Computed values

hexagonal CaPd2Sn (space group P63/mmc), point defect V_Pd^0, 32-atom cell, from the pure elements / SOGGA (remark: doubtful: it includes the strain energy of another functional's geometry) / formation energy: 1.16 eV
orthorhombic La4Pt3Zn (space group Pmm2), point defect V_Pt^0 (site 1 of 3), 32-atom cell, from the pure elements / PBEsol / formation energy: 2.22 eV
orthorhombic In7AlSb8 (space group Amm2), point defect In_i^0, 32-atom cell, from the pure elements / HSE06 (remark: doubtful: it includes the strain energy of another functional's geometry) / formation energy: 2.15 eV
trigonal Mg3CdZn4O8 (space group P3m1), point defect Zn_Mg^0 (site 2 of 3), 48-atom cell, from the pure elements / AM05 (remark: doubtful: it includes the strain energy of another functional's geometry) / formation energy: 2.34 eV
hexagonal Mg2Sc3Pd3 (space group P63/mcm), point defect V_Sc^0, 32-atom cell, from the pure elements / HSE06 (remark: doubtful: it includes the strain energy of another functional's geometry) / formation energy: 2.76 eV
monoclinic lutetium pyrosilicate (Lu2Si2O7) (space group P21/c), point defect V_Si^0, 44-atom cell, from the pure elements / PBEsol / formation energy: 15.80 eV
Mg3Y3IrCuZn (space group P3), neutral Ir-on-Mg antisite, 27-atom cell, from the pure elements / MS-B86bl (remark: doubtful: it includes the strain energy of another functional's geometry) / formation energy: -0.19 eV
orthorhombic Au2Ag5Al (space group Pbam), point defect Ag_Al^0, 32-atom cell, from the pure elements / r2SCAN+D3(BJ) (remark: doubtful) / formation energy: 0.35 eV
triclinic Cd7SnS2Se6 (space group P1), point defect V_S^0 (next to 4 Cd and 2 Sn), 32-atom cell, from the pure elements / r2SCAN / formation energy: 2.43 eV
tetragonal CrFeCo2 (space group P4/mmm), point defect V_Cr^0, 32-atom cell, from the pure elements / OFR2 (remark: doubtful: it includes the strain energy of another functional's geometry) / formation energy: 2.53 eV
tetragonal Rh3PtAl4 (space group P4/mmm), point defect Pt_Al^0 (next to 8 Rh), 32-atom cell, from the pure elements / HSE06 (remark: doubtful: it includes the strain energy of another functional's geometry) / formation energy: 2.92 eV
Cs2MgI4 (space group I4/mmm), neutral I vacancy (next to 2 Mg), 35-atom cell, from the pure elements / HSE06 (remark: doubtful: it includes the strain energy of another functional's geometry) / formation energy: 3.26 eV
hexagonal Mo2CSi (space group P-6m2), point defect V_Si^0, 36-atom cell, from the pure elements / r2SCAN+SOC / formation energy: 1.51 eV
Ca3Mg4 (space group P63/m), neutral Ca vacancy, 28-atom cell, Mg-rich / PET-OMat-S (machine-learned potential) / formation energy: 0.69 eV
rhombohedral SrBi2HfO6 (space group R3), point defect O_i^0, 30-atom cell, from the pure elements / HSE06 / formation energy: 0.71 eV
orthorhombic Pb5Sn3S8 (space group Pmm2), point defect V_S^0 (site 2 of 6), 32-atom cell, from the pure elements / PET-OMAD-S (machine-learned potential) / formation energy: 1.99 eV